Simulation summary

Within SCAN, NiPbF6 in R-3 is found to have a net magnetic moment μ of 0.25 Bohr magnetons per atom.

PbHg4S2Se3 in Imm2 was studied in PET-MAD-S 1.6 (machine-learned potential) (remark: without LO-TO splitting), where its highest optical phonon frequency at Γ equals 237 cm-1.